a film of tetragonal V₃B₂(201) on tetragonal CuBSe₂(101), coincidence cell 2 was studied in r2SCAN+rVV10, where its shortest interatomic distance across the interface equals 1.99 Å and its interfacial dipole shift equals 0.468 eV.